Calculated properties

O4 Sr1 Te1 in P2_1/c
functional: r2SCAN+rVV10
net magnetization: 0.0 μB per atom

Ca1 F6 Mn2 in I4/mmm
functional: r2SCAN+U
net magnetization: 0.0 μB per atom

MnSi8As7S8 in P1
functional: r2SCAN+rVV10
remark: the magnetic order is undecided
net magnetization: 0.2 μB per atom

Sr8Cu3In4N5 in Immm
functional: r²SCAN
net magnetization: 0.0 μB per atom

S2 Ta3 in Aem2
functional: r2SCAN+rVV10
net magnetization: 0.0 μB per atom

C7 Ru1 Si4 V20 in Cmm2
functional: r²SCAN
net magnetization: 0.0 μB per atom

Bi1 Ti2 Zr1 in Cmcm
functional: r²SCAN
net magnetization: 0.0 μB per atom

Ir1 Si24 Ta11 in C2
functional: r²SCAN
net magnetization: 0.0 μB per atom

Cd1 Ga1 Sb1 Te1 in R3m
functional: r2SCANh
net magnetization: 0.0 μB per atom

ScV3O9 in P21/m
functional: HSE06
net magnetization: 0.0 μB per atom

As4 Rh7 Y3 in C2/m
functional: r²SCAN
net magnetization: 0.0 μB per atom

As1 Te2 Ti2 in R-3m
functional: PBEsol
net magnetization: 0.0 μB per atom

Ag2 Ba1 Mg9 in I4_1/amd
functional: r²SCAN
net magnetization: 0.0 μB per atom

BaPtTeO6 in P312
functional: r2SCANh
net magnetization: 0.0 μB per atom

LaPd2Ga in Pna21
functional: r²SCAN
net magnetization: 0.0 μB per atom

In1 Pd1 Zn1 in Pnma
functional: r²SCAN
net magnetization: 0.0 μB per atom